Simulation summary

Q: What does DFT (PBEsol) give for a Pt4Cu3Sn(100) slab (I4/mmm) (4.0 Å film)?
A: The DOS near EF (about ±0.2 eV) is 0.602 states/eV per atom.

Task: estimate the DFT (PBEsol) result for a NaIBr3(100) slab (P-1) (11.1 Å film).
Answer: surface formation energy 0.13 J/m2

Q: What does r²SCAN+D3(BJ) give for a Cs4RhO4(100) slab (I4/m) (4.3 Å film) (remark: not the ground state)?
A: The E_vac − E_CBM is 1.05 eV.

Task: estimate the DFT (r2SCAN) result for the (10-11) surface of TaCo6Ge6 (P6/mmm) (7.5 Å film).
Answer: WF 4.92 eV

Q: What does hybrid DFT (HSE06) give for Al6P2As3Sb (Pmm2)?
A: The calculated maximum gap around the Fermi energy is 1.502 eV and the calculated E_LUMO − E_HOMO is 1.502 eV.

Q: What does DFT-LDA give for S(N) in TaNbN2 (P-3m1) (25% S)?
A: The DOS near EF (about ±0.4 eV) is 0.432 states/eV per atom.

Q: What does rMS-RPBEl give for Zn(Al) (next to 3 P and 1 Sb) in Al5PAsSb3 (R3m) (1 in 20)?
A: The calculated maximum gap around the Fermi energy is 0.915 eV and the calculated E_LUMO − E_HOMO is 0.000 eV.

Q: What does rev-vdW-DF2 give for SbSeI (P21/c)?
A: The unit cell dimension a is 4.144 Å, the unit-cell edge length b is 10.51 Å and the cell parameter along the c axis is 8.727 Å.